Calculated properties

formula  symmetry  case  theory  remark  result
β-Si3N4(0001) with 6.0 OH and 6.0 NH per nm², carrying the product of O-H* + MoO2Br2 → O-MoO2Br* + HBr  -  reaction MoO2Br* + H2 → MoHO2* + HBr, 1.50 nm² cell  HSE06-D3(BJ)//r2SCAN+rVV10  not checked against measurements; the reference surface relaxed to a lower form; the slab has a lower form  activation barrier (from the adsorbed state) 1.38 eV; transition-state energy (relative to the separated reactants) 1.28 eV; reaction energy (from the separated reactants to the adsorbed products) 0.99 eV; reaction energy (from the separated reactants to the separated products) 1.35 eV; desorption energy of the gaseous product 0.36 eV
the aqueous cleavage of the Ga-O bond of Ga(OH)2(H2O)-OGa(OH)2(H2O) (a cluster model of Ga2O3) by HF  -  3 further explicit waters, etchant at 1 mol/L, a path on which the metal first binds the new group  PBE0-D3(BJ)/SMD//B3LYP-D4  this method missed its lab check; the metal has fewer neighbors than in many solids, so may react far more easily than its film; the metal may hold too few waters; ωB97M-V's barriers on metals are below measured ones; forms with a further bridge, which can be much lower, were left out  Gibbs energy barrier at 25 °C (largest rise from the reactants or any minimum reached first) 35.8 kJ/mol; log10 of the Eyring rate per bond in s⁻¹ (25 °C, 1 mol/L of etchant) 6.5
4-cation-layer free-standing (110) slab of α-PbO₂-structured SnO₂ (Pbcn)  -  indexed on a 4.7 × 5.7 × 5.2 Å cell, bare  r2SCAN+rVV10  not checked against measurements  mean bond length of O bound to 2 cations (at the surface) 2.00 Å; mean Bader charge of O bound to 2 cations (at the surface) -1.19 e; mean bond length of O bound to 3 cations (at the surface) 2.06 Å; mean Bader charge of O bound to 3 cations (at the surface) -1.27 e
decomposition step of surface-bound cyclic C(CHC)CHCHCHCH to cyclic C(CHC)CCHCHCH plus adsorbed H on Ir(111)  -  -  optB88-vdW//rev-vdW-DF2  the same calculation in rev-vdW-DF2 missed its lab check  activation barrier from the adsorbed reactant 1.22 eV
4H-silicon carbide  -  B on the C site complexed with O in an interstitial position (B_C–Oᵢ), 4H polytype, charge +1, on the C site with 4 Si at 1.89 Å, atom: Si with 1 O at 1.76 Å and 3 C at 1.83 to 1.87 Å, 1.8 Å from the defect  DFT-r2SCAN  -  Bader charge of Si (ground state) 2.82 e; change in the Bader charge of Si (from the perfect crystal) 0.08 e
ordered Ga₀.₁₂₅Al₀.₈₇₅N  Cm, #8  Fe in an interstitial position (Feᵢ), an ordered alloy  DFT-r2SCAN  a lower state may be missing  unpaired electrons (charge +3) 1; unpaired electrons (charge +2) 0.0; unpaired electrons (charge +1) 3; unpaired electrons (charge 0) 2; unpaired electrons (charge -1) 1; local moment on the Fe atom (charge +3, in its PAW sphere) 0.98 μB
an adlayer of CHC on Pt(111)  -  1.29 nm² cell  r2SCAN+rVV10//rev-vdW-DF2  -  mean formation energy per adsorbate (0.8 per nm², against CH4(g) and H2(g)) 2.94 eV
Al(CH₃)Cl₂ on Al/Ni-terminated NiAl(110)  -  -  optB88-vdW//rev-vdW-DF2  the same calculation in rev-vdW-DF2 missed its lab check  adsorption energy (negative if bound) -1.58 eV; formation energy (against Al(s), CH4(g), HCl(g) and H2(g)) -3.37 eV